Calculated properties

compound  case  functional  remark  result
amorphous SiO2 with 4.1 OH per 100 Å² of surface  reaction O-H* + SiMe2(C2H4CF3)(NMe2) → O-SiMe2(C2H4CF3)* + HNMe2 (SiMe2(C2H4CF3)(NMe2) = (dimethylamino)dimethyl(3,3,3-trifluoropropyl)silane), A = 1.45 nm², P = 10 Pa  transition-state theory on optB88-vdW//r²SCAN+rVV10  r2SCAN+rVV10 missed its lab check on sticking probabilities; one patch of a glass that a learned potential made; the saddle may be that of another motion; the slab has a lower form  Arrhenius activation energy for reaction from the adsorbed state (250 °C) 0.69 eV; log10[k(250 °C)/s⁻¹] for the adsorbed precursor state reacting 5.0; log10 of the reverse rate constant in s⁻¹ at 250 °C -0.1; log10 of the fraction of impinging molecules that react at 250 °C -1.9
a-Si3N4 with 4.3 NH2/nm² and 4.3 NH/nm²  reaction N-H* + Ru(EtCp)(NC4H4) → N-Ru(EtCp)* + pyrrole (Ru(EtCp)(NC4H4) = (ethylcyclopentadienyl)(pyrrolyl)ruthenium) at a full inhibitor layer of acetylacetone (enol) (bound by Hacac + NH2* → C5H7O2* + NH3; 3.4 per nm²), less one molecule per cell,, A = 1.16 nm², P = 10 Pa  transition-state theory on optB88-vdW//r²SCAN+rVV10  not checked against measurements; its edge-sharing tetrahedra may be unusually reactive; one patch of a glass that a learned potential made; the slab has a lower form; with estimated vibrations  Arrhenius activation energy for reaction from the adsorbed state (250 °C) 2.30 eV; log10[k(250 °C)/s⁻¹] for the adsorbed precursor state reacting -9.9; log10 of the reverse rate constant in s⁻¹ at 250 °C 9.4; Arrhenius-form activation energy for release of the gaseous product from the surface at 250 °C 0.75 eV; decadic logarithm of the rate constant for release of the gaseous product from the surface in s⁻¹ at 250 °C 11.5; log10 of the fraction of impinging molecules that react at 250 °C -18.6
bare (0001) face of ruthenium  reaction Ru(EtCp)2 → C14H17Ru* + H* (by C-H scission; Ru(EtCp)2 = bis(ethylcyclopentadienyl)ruthenium) at a full inhibitor layer of iodoethane (bound by EtI → C2H4* + I* + ½ H2; 2.5 per nm²), A = 1.57 nm², P = 10 Pa  transition-state theory on r²SCAN+rVV10  not checked against measurements; the inhibitors move aside, over an unknown barrier; with estimated vibrations  Arrhenius activation energy for reaction from the adsorbed state (250 °C) 0.99 eV; log₁₀ of the Arrhenius prefactor for the surface reaction starting from the adsorbed state, in s⁻¹, at 250 °C 12.8; log10[k(250 °C)/s⁻¹] for the adsorbed precursor state reacting 3.3; log10 of the reverse rate constant in s⁻¹ at 250 °C 9.1; log10 of the fraction of impinging molecules that react at 250 °C -6.6
bare (110) face of tungsten  reaction HfCl4 → HfCl3* + Cl* at a full inhibitor layer of isopropanol (bound by iPrOH → C3H7O* + ½ H2; 4.0 per nm²), A = 1.48 nm², P = 10 Pa  transition-state theory on rev-vdW-DF2//r²SCAN+rVV10  not checked against measurements; from a constrained structure, not a true saddle; the inhibitors move aside, over an unknown barrier; the top may be a constrained point on the way into the layer; with estimated vibrations  Arrhenius activation energy for reaction from the adsorbed state (250 °C) 1.08 eV; log10[k(250 °C)/s⁻¹] for the adsorbed precursor state reacting 1.7; log10 of the reverse rate constant in s⁻¹ at 250 °C -1.1; base-10 logarithm of the per-site forward rate in s⁻¹ at 250 °C, assuming no reverse reaction -8.6
clean amorphous HfO2  reaction [C2H6N]* + MoO2Cl2 → Cl* + [C2H6N]MoO2Cl at a full inhibitor layer of (dimethylamino)trimethylsilane (bound by SiMe3(NMe2) → SiC3H9* + C2H6N*; 0.8 per nm²), A = 1.19 nm², P = 10 Pa  transition-state theory on r²SCAN+rVV10  not checked against measurements; from a constrained structure, not a true saddle; one patch of a glass that a learned potential made; with estimated vibrations  Arrhenius activation energy for reaction from the adsorbed state (400 °C) 1.24 eV; log₁₀ of the Arrhenius prefactor for the surface reaction starting from the adsorbed state, in s⁻¹, at 400 °C 13.2; log10[k(400 °C)/s⁻¹] for the adsorbed precursor state reacting 4.0; log10 of the fraction of impinging molecules that react at 400 °C -2.1
bare Cu(111)  reaction CHO2* + H2 → HCOOH + H* at a full inhibitor layer of HCOOH (bound by HCOOH → CHO2* + ½ H2; 6.7 per nm²), 1.48 nm² cell, gas at 10 Pa  transition-state theory on optB88-vdW//r²SCAN+rVV10  r2SCAN+rVV10 missed its lab check on layers' densities and losses  Arrhenius activation energy for reaction from the adsorbed state (250 °C) 0.57 eV; log10[k(250 °C)/s⁻¹] for the adsorbed precursor state reacting 6.0; log10 of the reverse rate constant in s⁻¹ at 250 °C 4.9; Arrhenius-form activation energy for release of the gaseous product from the surface at 250 °C 0.92 eV; decadic logarithm of the rate constant for release of the gaseous product from the surface in s⁻¹ at 250 °C 8.3; log10 of the fraction of impinging molecules that react at 250 °C -7.1
amorphous Al2O3 with 7.2 OH per nm², carrying the product of O-H* + RuO4 → O-RuO3(OH)*  reaction RuO3(OH)* + H2 → (RuO3(OH)·H2)* (with its H-H bond parted), A = 1.11 nm², P = 10 Pa  transition-state theory on rev-vdW-DF2//r²SCAN+rVV10  not checked against measurements; one patch of a glass that a learned potential made; the slab has a lower form  Arrhenius activation energy for reaction from the adsorbed state (250 °C) 0.14 eV; log10[k(250 °C)/s⁻¹] for the adsorbed precursor state reacting 9.8; log10 of the reverse rate constant in s⁻¹ at 250 °C -14.6; log10 of the fraction of impinging molecules that react at 250 °C -3.1